According to ωB97M-V/SMD//B3LYP-D4, the aqueous oxidation of the Si-Si bond of SiH(GeH3)2-SiH3 (a cluster model of SiGe) by H2O2 (3 further explicit waters, etchant at 1 mol/L, one-step oxidation) (remark: this method missed its lab check) has an electronic energy ΔE of the prereaction complex referenced to the free reactants of -23.9 kJ mol⁻¹, an electronic energy of the transition state relative to the separated reactants (2 Si-O bonds form, Si-Si breaks, O-O breaks and 4 H transfers) of 74.8 kJ/mol and an Eel(product complex) − Eel(separated reactants) of -517.6 kJ mol⁻¹.
According to ωB97M-V/SMD//B3LYP-D4, the reaction Si(OSiH3)2(OH)-OSiH3 + HF + H3PO4 (aq, Si-O cleavage, SiO2 cluster model) (extra explicit H2O: 3, etchant: 1 mol/L, preassociated, mechanism: associative) (remark: this method missed its lab check) has an electronic energy ΔE of the prereaction complex referenced to the free reactants of -37.4 kJ mol⁻¹, an electronic energy ΔE of the first TS (formation of the silicon-fluorine bond) with the isolated reactants as zero of -17.6 kJ mol⁻¹, a first-intermediate (adduct) electronic energy relative to the free reactants of -32.8 kJ mol⁻¹, a ΔE_elec of the H-transfer transition state TS2 vs. separated reactants of -27.3 kJ mol⁻¹, an INT2 (adduct) electronic energy relative to infinitely separated reactants of -38.9 kJ mol⁻¹ and a relative electronic energy of TS3 (Si-O scission, separated reactants set to zero) of -37.0 kJ mol⁻¹.
At the ωB97M-V/SMD//B3LYP-D4 level, the Si–N bond-breaking reaction between HF2⁻ and a cluster mimicking silicon nitride (Si(OH)3-NHSiH3) under aqueous conditions (explicit solvation by 3 further H2O, 1 mol dm⁻³ etchant, by an associative mechanism) (remark: this method missed its lab check) shows an electronic energy ΔE of the prereaction complex referenced to the free reactants of -56.6 kJ mol⁻¹, an electronic energy of TS1 (Si–F bond formation and H transfer) relative to the separated reactants of -22.3 kJ mol⁻¹, a first-intermediate (adduct) electronic energy relative to the free reactants of -45.3 kJ mol⁻¹, an electronic energy of TS2 (2 H transfers) relative to the separated reactants of -22.1 kJ mol⁻¹, an INT2 (adduct) electronic energy relative to infinitely separated reactants of -84.2 kJ mol⁻¹ and a relative electronic energy of TS3 (Si-N scission, separated reactants set to zero) of -62.8 kJ mol⁻¹.
At the ωB97M-V/SMD//B3LYP-D4 level, the aqueous cleavage of the Si-N bond of Si(NH2)2F-NH2 (a cluster model of silicon nitride) by HF with H3O⁺ (3 further explicit waters, etchant at 1 mol/L, its parts already together, associative path) (remark: this method missed its lab check) shows an electronic energy ΔE of the prereaction complex referenced to the free reactants of -87.9 kJ mol⁻¹, an electronic energy of TS1 (Si–F bond formation and 3 H transfers) relative to the separated reactants of -72.3 kJ mol⁻¹, a first-intermediate (adduct) electronic energy relative to the free reactants of -197.1 kJ mol⁻¹, an INT2 (adduct) electronic energy relative to infinitely separated reactants of -196.8 kJ mol⁻¹, an electronic energy change from the separated reactants to the second transition state, in which a new Si–O bond is formed of -170.0 kJ mol⁻¹ and a ΔE(IM3, adduct) relative to separated reactants of -203.0 kJ mol⁻¹.